First-principles data

Crystal	Symmetry	Case	Theory	Remark	Result
amorphous InGaZnO4 of low density (5.53 g/cm³)	-	O atom (bonded to 1 In, 1 Ga and 2 Zn at 1.83 to 2.30 Å), defect-free, quenched sample 6	HSE06 on r2SCAN geometries	such values missed their lab check; a learned potential made the glass	oxygen-17 quadrupolar coupling C_Q -3.87 MHz
clean TiN(100) vs. amorphous Si3N4 (4.3 NH2/nm², 4.3 NH/nm²)	-	initial uptake of (2,4-dimethylpentadienyl)(ethylcyclopentadienyl)ruthenium after the inhibitor trimethoxy(propyl)silane (100 Pa; a full layer wherever it stays), precursor partial pressure 10 Pa	transition-state theory on r2SCAN+rVV10 (no better than guessing on published processes)	this method missed its lab check on sticking probabilities; first steps on ideal surfaces, not a film's selectivity; one patch of a glass that a learned potential made; the limits are for a further step that takes 1 s or no time; the slab has a lower form; this approach missed its lab check on selectivity	lower limit of lg(r_TiN(100)/r_Si3N4) at 150 °C -26.5; lower limit of lg(r_TiN(100)/r_Si3N4) at 250 °C 7.8; lower limit of lg(r_TiN(100)/r_Si3N4) at 350 °C 3.8; upper bound on log10(r_TiN(100)/r_Si3N4) at 150 °C -18.8; upper bound on log10(r_TiN(100)/r_Si3N4) at 250 °C 10.3; upper bound on log10(r_TiN(100)/r_Si3N4) at 350 °C 7.6
m-HfO2(010) with TiN(001) top and bottom electrodes and 3.7 additional O atoms per nm²	-	O vacancy (4.3 Å into the monoclinic HfO2(010) from the electrode's outer plane; nearest its centre are Hf at 2.2 Å, O at 2.3 Å and O at 2.5 Å) in a stack	PBEsol on r2SCAN geometries	atoms' shifts narrowly missed their lab check; one small model of the interface; includes a wider rearrangement of the stack	initial-state O 1s binding energy shift due to the defect, for a single atom 3.2 Å from the defect centre 0.16 eV; initial-state ΔBE(O 1s) due to the defect (single atom, lower ΔBE of 2 site types 3.3 Å from defect center) -0.02 eV; initial-state O 1s core-level shift (CLS) in binding energy due to the defect for a single atom at 3.3 Å from its centre (higher in value of 2 inequivalent sites there) 0.13 eV; initial-state O 1s binding energy shift due to the defect, for a single atom 3.4 Å from the defect centre -0.10 eV; initial-state O 1s binding energy shift due to the defect, for a single atom 3.6 Å from the defect centre 0.06 eV
an isolated pair of neutral Co and Ru atoms	-	lowest electronic state found, head-on collision, by centre-of-mass energy	scalar-relativistic PBE0	not checked against measurements	turning-point distance for a collision energy of 1 eV 1.698 angstrom; turning-point distance for a collision energy of 3 eV 1.609 angstrom; turning-point distance for a collision energy of 10 eV 1.428 angstrom; turning-point distance for a collision energy of 30 eV 1.234 angstrom; turning-point distance for a collision energy of 100 eV 1.009 angstrom; turning-point distance for a collision energy of 300 eV 0.802 angstrom
gas-phase reaction Si2Cl6 → SiCl4 + SiCl2	-	-	transition-state theory on CCSD(T)//PBE0-D3(BJ) with Lindemann falloff	the same calculation in ωB97M-V missed its lab check on main-group rates	log10 of the first-order rate constant in s⁻¹ at 300 °C under 100 Pa of N2 -4.8
rhodium aluminide (RhAl)	Pm-3m, No. 221	V_Al defect	PBEsol	the same calculation in r2SCAN missed its lab check on diffusion in compounds	effective formation energy at 300 °C and exact stoichiometry 0.93 eV
C	Fd-3m	As on C's site next to N on C's site, in its lowest form at each charge	DD-r2SCAN	-	P_min (q = 0), lowest principal value of the elastic dipole tensor P_ij (P > 0 for expansion) 9.8 eV; middle principal value of the elastic dipole tensor P_ij at q = 0 (positive = expands the crystal) 32.5 eV; maximum eigenvalue of the elastic dipole tensor P_ij for q = 0 (positive = expansive) 66.2 eV
gaseous IrO2	-	name: iridium dioxide	ωB97X-D3(BJ)	-	ω_harm (mode 1 of 3, numbered by increasing wavenumber) 90 cm^-1; ω_harm (mode 2 of 3, numbered by increasing wavenumber) 1028 cm^-1; ω_harm (mode 3 of 3, numbered by increasing wavenumber) 1099 cm^-1
bare m-HfO2(-111) surface	-	ordered monolayer of the carboxylic acid C13H10O2 (R-COOH → RCOO* + H*, R = biphenyl-4-yl, H* on a surface anion)	BEEF-vdW on rev-vdW-DF2 geometries	this kind of calculation missed its lab check	surface coverage giving the lowest energy per molecule, out of 2.29 and 4.58 2.29 molecules/nm²
CH3O* → CH3* + O* on Al/Ni-terminated NiAl(110)	-	-	r2SCAN+rVV10//rev-vdW-DF2	not checked against measurements	reaction energy relative to isolated adsorbed species, without coadsorbate interactions -0.40 eV
OH-terminated amorphous SiO2 (4.1 OH nm⁻²)	-	bis(cyclopentadienyl)cobalt adsorbed on a full inhibitor layer of (dimethylamino)trimethylsilane (bound by SiMe3(NMe2) + H* → SiC3H9* + C2H7N; 2.8 per nm²), less one molecule per cell,, A = 1.45 nm², P = 10 Pa	transition-state theory on r2SCAN+rVV10	not checked against measurements; one patch of a glass that a learned potential made; the slab has a lower form; with estimated vibrations	log10 of the equilibrium fractional coverage of the molecular (non-dissociated) precursor state at 250 °C, ignoring its reactions -6.1
Heusler AlScNi2	-	r2SCAN-optimized geometry	HSE06	-	specific Sharvin conductance, (001) plane 0.730 ×10¹⁵ S/m²; specific Sharvin conductance, (110) plane 0.858 ×10¹⁵ S/m²; specific Sharvin conductance, (111) plane 0.940 ×10¹⁵ S/m²
tetragonal PbTiO3	P4mm	Ge on Pb's site	DD-RSH-CAM	-	r_min(Ge–O), charge state q = +2 1.77 angstrom; off-center distance of the Ge dopant, charge state +2 1.41 angstrom; r_min(Ge–O), charge state q = 0 2.08 angstrom; off-center distance of the Ge dopant, charge state 0 0.48 angstrom
gaseous dicarbonyl(cyclopentadienyl)(ethyl)ruthenium (RuCpEt(CO)2)	-	C atom (bonded to 2 H, C and Ru), free molecule	r2SCAN+rVV10	-	r(C-H) 1.09 angstrom; C-C bond distance 1.52 angstrom; r(C-Ru) 2.15 angstrom
Si-terminated C54-TiSi2(111) with one Ti atom 4.7 Å below the surface replaced by Zn	-	a < b < c setting	rev-vdW-DF2	this method missed its lab check on pure metals; the clean surface is partly reconstructed	reaction energy ΔE for host + Zn(s) → Zn-substituted host + Ti(s) 3.42 eV
cyclo[C(CH2CH3)(SiH3)CHCHCHCH]* → EtCp* + SiH3* on Si-terminated NiSi2(111)	-	-	rev-vdW-DF2	not checked against measurements	reaction energy relative to isolated adsorbed species, without coadsorbate interactions -0.85 eV
clean CoSi2(111) with the surface stacking sequence Si/Co/Si	-	O atom (bonded to C, and to Si of the surface; accepting an H bond from O) of intact adsorbed hexafluoroacetylacetone (enol), at a coverage of 0.91/nm²	RPBE ΔSCF on r2SCAN+rVV10 geometries	its lab check passed, but had no case like this	O 1s BE (vs. E_F, one-point calibration to experiment) 531.42 eV
O-precovered Ru(0001) (θ = 0.25 ML, hcp hollows, 2×2 structure)	-	reaction Hf(NEtMe)4 → Hf(NEtMe)3* + NEtMe* (Hf(NEtMe)4 = tetrakis(ethylmethylamido)hafnium), surface cell area 1.01 nm²	r2SCAN+rVV10	crowded by its periodic images	q_B(reacting Ru, TS) from Bader charge analysis 0.23 e; q_B(reacting O, TS) from Bader charge analysis -1.10 e; q_B(reacting Hf, TS) from Bader charge analysis 2.38 e; q_B(reacting N, TS) from Bader charge analysis -1.06 e
silicon-I	-	Mg_i defect, ground-state structure at each charge state q	HSE06	unreliable, as a carrier is only weakly bound	formation energy change ΔE_form of the defect in charge state 0 for a +1.5% hydrostatic change in cell volume -93 meV
bare tungsten(110)	-	HfCl4 adsorbed on a full inhibitor layer of pentanenitrile (bound by BuCN → C5H8N* + ½ H2; 2.7 per nm²), surface cell area 1.48 nm²	rev-vdW-DF2//r2SCAN+rVV10	not checked against measurements; it binds more strongly between the inhibitors	ΔE_ads for the molecularly adsorbed state (negative = stable) -0.45 eV
RhOI + I⁻ channel of DEA to gaseous RhOI2	-	-	PBE0-D3(BJ)//ωB97X-D3(BJ)	not checked against measurements	0 K thermochemical limit for the reaction -0.96 eV
cod adsorbed on Rh(111)	-	cod: 1,5-cyclooctadiene	rev-vdW-DF2	this method missed its lab check on binding energies	ΔG_ads (harmonic approximation, 200 °C, 10 Pa) -0.69 eV; ΔG_ads (harmonic approximation, 300 °C, 10 Pa) -0.39 eV; ΔG_ads (harmonic approximation, 400 °C, 10 Pa) -0.10 eV
zinc-blende GaP	F-43m	interstitial Mg, with the pure elements as reservoirs	HSE06	a lower state may be missing; not checked against measurements	formation energy with the Fermi level at midgap 1.99 eV; most stable charge state with the Fermi level at midgap 2 e; charge-state +2 formation energy (E_F at the VB maximum) -0.27 eV; charge-state 0 formation energy (E_F at the VB maximum) 3.28 eV
c-boron nitride	-	W_B defect, defect density 1e20 cm-3, +1 charge state, 2 unpaired spins, electron-phonon scattering not included	PBEsol (partly with r2SCAN force constants) + T-matrix and Boltzmann transport	the same calculation in r2SCAN missed its lab check on dopants that give free carriers; the defect's scattering is probably a little low; leaves out scattering by the defect's spin or reorientation; from a small supercell, whose images affect the defect strongly	⟨τ_ph-def⁻¹⟩ at 3 THz 750 ns⁻¹; ⟨τ_ph-def⁻¹⟩ at 4 THz 99 ns⁻¹; ⟨τ_ph-def⁻¹⟩ at 6 THz 32 ns⁻¹; ⟨τ_ph-def⁻¹⟩ at 8 THz 40 ns⁻¹; ⟨τ_ph-def⁻¹⟩ at 12 THz 89 ns⁻¹; ⟨τ_ph-def⁻¹⟩ at 16 THz 120 ns⁻¹
gas-phase reaction NbF5 + HCl → NbClF4 + HF	-	-	transition-state theory with Eckart tunneling on r2SCAN-D4//ωB97X-D3(BJ)	the same calculation in ωB97M-V missed its lab check on rates	log10 k_HPL at 100 °C (k in cm³/molecule/s) -15.6; log10 k_HPL at 200 °C (k in cm³/molecule/s) -15.0; log10 k_HPL at 300 °C (k in cm³/molecule/s) -14.6; log10 k_HPL at 400 °C (k in cm³/molecule/s) -14.3
NiZr2P2	P63/mmc, No. 194	r2SCAN-optimized geometry	LAK	-	ρ₀λ product along a (constant mean free path approximation) 42.5 ×10⁻¹⁶ Ω m²; ρ₀λ product along c (constant mean free path approximation) 49.0 ×10⁻¹⁶ Ω m²; resistivity times electron mean free path (same λ for all states, from the directional mean of the conductivity) 44.5 ×10⁻¹⁶ Ω m²
amorphous hydrogenated silicon carbonitride (a-SiCN:H) containing 39 at.% hydrogen (Si36N22C28H54 model)	-	reaction Si-C + HCl → Si-Cl + H-C of one molecule with one Si-C bond, at a representative 1.91 Å Si–C bond, with the attacked Si coordinated by 1 N and 3 C, and the leaving C by 4 Si at 99°, 102° and 108° to that bond	PBE0-D3(BJ) on r2SCAN+rVV10 geometries	the glass is a bond-switching model	computed E_g (Γ point, unreacted cell without the molecule) 5.46 eV
initially bare TiN(100), after replacing 8.4 N per nm² by 2 O each	-	0.71 nm² supercell	r2SCAN+rVV10	a rebuilt layer, which a real surface needn't reach	surface work function 3.59 eV; ΔWF vs. unmodified surface 0.78 eV
gas-phase dissociative ionization e⁻ + Mn(MeCp) → Mn⁺ + MeCp + 2 e⁻	-	-	r2SCAN-D4//ωB97X-D3(BJ)	not checked against measurements	0 K thermochemical limit for the reaction 9.70 eV
zincite (zinc oxide)	-	P_O defect, ground-state structure at each charge state q	HSE06	not checked against measurements	relaxation volume in charge state 0 13.8 Å³; strain derivative of the formation energy in charge state 0 under tensile biaxial strain in the (001) plane -137 meV/%; rate of change of the formation energy with uniaxial-stress tensile strain along [100], q = 0, lowest value over orientations -54 meV/%; rate of change of the formation energy with uniaxial-stress tensile strain along [100], q = 0, highest value over orientations -31 meV/%
Ba-doped SrTiO3 perovskite (1 Ba replacing Sr per 4 f.u.)	-	(001) film at -3% biaxial strain, space group Cmm2, pseudocubic axes a ≤ b	LDA	not checked against measurements; for one orientation of the dopants	cell length a 3.763 angstrom; lattice parameter b 3.763 angstrom; c 4.017 angstrom; V/f.u. 56.88 Å³; average cation–anion–cation bond angle between linked octahedra 169.2 °
Hf adatom on freestanding monolayer 1T-PtSe2	-	-	rev-vdW-DF2	the same atoms are lower as another defect; not checked against measurements	E_form of the neutral defect relative to bulk hcp Hf -0.05 eV